MnCu₂Ga [Fm-3m, no. 225], started as I4/mmm by r2SCAN → electronic density of states near the Fermi level (within about 0.2 eV) 0.308 states/eV per atom, Fermi-surface average of vF 8.299 10⁵ m/s, spin polarisation near the Fermi level -10.63 %, modulus of rigidity (Hill average) 37.38 GPa, E_VRH 102.1 GPa, C11 135.9 GPa
Sr₃Zn₂Sn₂ [Immm, no. 71], -3% biaxial strain in the (001) plane by BEEF-vdW → electronic density of states near the Fermi level (within about 0.2 eV) 0.678 states/eV per atom, strain energy 12.54 meV atom⁻¹, average in-plane stress (tensile positive) -1.947 GPa
Y₄Zn₄AlPb [P4/m, no. 83], -2.4% biaxial strain in the (100) plane by PBEsol → electronic density of states near the Fermi level (within about 0.2 eV) 0.676 states/eV per atom, strain energy 11.33 meV atom⁻¹, average in-plane stress (tensile positive) -3.535 GPa
TiTa₂Ge₂ [P4/mbm, no. 127], +6.75% shear strain between [001] and [100] by PBEsol → electronic density of states near the Fermi level (within about 0.2 eV) 0.347 states/eV per atom, strain energy 30.89 meV atom⁻¹, stress in shear 9.097 GPa